With r²SCAN+rVV10, we obtain for a free-standing (101) film of 6 cation layers cut from tetragonal (P42/nmc) Hf0.5Zr0.5O2 (indexed on a 3.6 × 3.6 × 5.2 Å cell, Hf and Zr in alternate planes, with 2 H2O taken up on each face, doped with 1 Ge for Hf per 45 Å² cell, dopants in the second cation layer at the face with the higher vacuum level before doping) (remark: this method missed its lab check) a Ge dopant segregation energy referenced to the mid-film position, negative for favorable segregation of -0.266 eV per Ge.